Calculated properties

formula & symmetry & method & direct-transition absorption onset at α = 1 × 10⁴ cm⁻¹ [eV] & calculated absorption onset energy minus bandgap [eV] & direct-transition absorption onset at α = 10 × 10⁴ cm⁻¹ [eV] & α$_{direct}$ at λ = 589 nm [per μm] & ideal solar cell efficiency for a 0.5 μm thick absorber with direct absorption only [%] \\
\hline
C9H16BNS & Cc & r2SCAN+rVV10 shifted to the HSE06 gap & 4.30 & 0.04 & 4.45 & 0.00 & 0.0 \\
Sr(SCN)2 & C2/c & r2SCAN shifted to the HSE06 gap & 5.19 & 0.18 & 5.51 & 0.00 & 0.0 \\
Pb$_{2}$(CN$_{2}$)Cl$_{2}$ & C2/m & r2SCAN shifted to the HSE06 gap & 3.98 & 0.74 & 4.29 & 0.00 & 0.4 \\
V$_{6}$O$_{5}$F$_{19}$ & P1 & r2SCAN+U+rVV10 shifted to the HSE06 gap & 4.03 & 0.46 & 4.10 & 0.00 & 0.1 \\
Ba$_{5}$Y$_{8}$Ni$_{4}$O$_{21}$ & I4/m & r2SCAN+U shifted to the HSE06 gap & 4.05 & 0.67 & 5.39 & 0.00 & 0.1 \\
C$_{10}$H$_{10}$O$_{4}$ & P$\bar{1}$ & r2SCAN+rVV10 shifted to the HSE06 gap & 6.01 & 0.04 & 6.50 & 0.00 & 0.0 \\
Fr$_{2}$NaAlF$_{6}$ & R$\bar{3}$m & r2SCAN shifted to the HSE06 gap & 8.55 & 0.15 & 9.38 & 0.00 & 0.0 \\
C$_{20}$H$_{22}$N$_{2}$O$_{10}$ & P$\bar{1}$ & r2SCAN+rVV10 shifted to the HSE06 gap & 3.26 & 0.11 & 3.70 & 0.00 & 2.2 \\
AcZn$_{2}$PN$_{4}$ & I$\bar{4}$2m & r2SCAN shifted to the HSE06 gap + SOC & 3.45 & 0.76 & 4.50 & 0.00 & 1.8 \\
Pb$_{2}$ZnNpO$_{8}$ & Cmmm & r2SCAN shifted to the HSE06 gap & 3.48 & 0.78 & 3.83 & 0.00 & 1.9 \\
TlGdMnS$_{3}$ & Cmcm & r2SCAN+rVV10 shifted to the HSE06 gap & 3.08 & 0.31 & 3.22 & 0.00 & 3.7 \\
GaBr$_{2}$F & Pnna & r2SCAN+rVV10 shifted to the HSE06 gap & 4.54 & 0.16 & 5.37 & 0.00 & 0.0 \\